First-principles data

PoTeSe4 (P2/m) / vdW-DF2 / shear modulus (VRH average): 10.88 GPa / Hill-averaged Young's modulus: 28.31 GPa / maximum phonon frequency at Γ (simulation cell): 180.2 cm^-1 / energy of mixing ΔE_mix (reference states: TeSe2 and PoSe2, both in space group R-3m): 1.410 meV per atom / Poisson's ratio from the Hill-averaged bulk and shear moduli: 0.300
ScSb2Se2S2Br (C2/m) / DFT (LDA) / frequency of the lowest Γ-point optical mode (negative values denote imaginary frequencies): 50.04 cm^-1
IrCuAl2 (Cmme) / DFT (LDA) / formation energy per atom: -0.67 eV per atom
Ta4GaC2P (P-6m2) / MACE-MPA-0 (machine-learned potential) / compression modulus: 226 GPa
Sc3InYN5 (R3m) / MS1 / formation energy per atom: -1.47 eV per atom
SrPtGe3 (I4mm) / hybrid DFT (HSE06) (remark: without LO-TO splitting) / ω_max(Γ): 221 cm^-1
TiLi (P4/nmm) / rMS-RPBEl / V/N: 19.0 Å³ per atom
TiAl3-type TaNi3, (100) in-plane biaxial strain of -1.2% / DFT (r2SCAN) (remark: without LO-TO splitting) / ω_max(Γ): 258 cm^-1
Mg3CdHg2Se2Te4 (P1) / DFT (PBEsol) (remark: doubtful: it relaxed to a cell whose proportions differ from the given one's by over 8%) / me*: 0.09 m_e
ScTi2InC (P4/mmm) / rev-vdW-DF2 / V/N: 16.1 Å³ per atom
RbCsMgBrCl3 (I4mm) / hybrid DFT (HSE06) / calculated energy gap: 5.77 eV
MnCuGa (P63/mmc), +1.6% biaxial strain in the (11-20) plane / PBEsol+DMFT / highest long-lived on-site d-electron moment in the paramagnetic (PM) phase: 3.358 μB / largest instantaneous d-electron local moment: 3.542 μB